Simulation summary

With DFT (LDA), we obtain for Pb6Zn2TeSSe6 (I4mm, #107) (remark: doubtful: it includes the strain energy of another functional's geometry) a formation energy of -0.42 eV/atom. With rev-vdW-DF2, we obtain for InSeBr (P63mc, #186) a formation energy of -0.76 eV/atom. With DFT-PBEsol, we obtain for Zr4PbSiN2 (P2/m) a formation energy of -1.11 eV/atom. Calculations on Cs2CuAuC4 (P4/mmm) with DFT-r2SCAN yield a formation energy of 0.11 eV/atom. With optB88-vdW, we obtain for ScIr2Cd (Fm-3m, #225) a formation energy of -0.53 eV/atom. With DFT-PBEsol, we obtain for NbZrN2 (P-6m2, #187) a formation energy of -1.62 eV/atom. With DFT (LDA), we obtain for Cd5HgS3Te3 (Cm, #8) (remark: doubtful: it includes the strain energy of another functional's geometry) a formation energy of -0.41 eV/atom. Calculations on NbW2Mo4 (I4mm, #107) with WC (remark: doubtful: it includes the strain energy of another functional's geometry) yield a formation energy of -0.04 eV/atom. With DFT (LDA), we obtain for BaZn2O3 (Immm) a formation energy of -2.25 eV/atom. With RPA@r2SCAN, we obtain for MgZrN2 (P3m1) a formation energy of -1.43 eV/atom. Calculations on TiNbS (P4/nmm) with SOGGA (remark: doubtful: it includes the strain energy of another functional's geometry) yield a formation energy of -0.98 eV/atom. Calculations on Ag4NpO5 (I4/m, #87) with SevenNet-0 (machine-learned potential) yield a formation energy of -1.16 eV/atom.